Cr3GeC in No. 63, (0 1 0) surface plane, top layer Ge, then 2 Cr | r2SCAN | perpendicular relaxation of the outermost germanium atoms away from the slab's central plane: -0.20 Å
CaMg2Pt in No. 62, (1 0 0) surface plane, top layer Ca, then Pt | r2SCAN | perpendicular relaxation of the outermost calcium atoms away from the slab's central plane: -0.13 Å
ordered Ca2Ge0.5Si0.5 in No. 166, (01-12) surface plane, top layer 2 Ca, then GeSi | r2SCAN | perpendicular relaxation of the outermost calcium atoms away from the slab's central plane: -0.03 Å
Pt7Cu in No. 225, (1 1 0) surface plane, top layer a half layer of Pt, then Pt3Cu | r2SCAN | perpendicular relaxation of the outermost platinum atoms away from the slab's central plane: -0.24 Å